| Compound | Symmetry | System | Method | Result |
|---|---|---|---|---|
| CdBr₂ | - | sheet, double layer, interlayer rotation 180°, Br at the Cd top site | HSE06@PBE | electron affinity (EA) 3.80 eV |
| ordered ReSTe₀.₅Se₀.₅ | Imm2 | superlattice period 1 + 1 | DFT (PBEsol) | mean atomic volume 19.8 Å³/atom |